First-principles data

At the LDA level, Si7C5Ge2 [R3m] shows a D(E) averaged from about 0.4 eV below to about 0.4 eV above E_F of 0.182 states/eV per atom.